First-principles data

orthorhombic TeSe [Fddd]; r²SCAN+rVV10; me*: 0.61 mₑ
CaPd3Rh4O12 [Im-3]; r²SCAN; highest NQR transition frequency for O: 1.73 MHz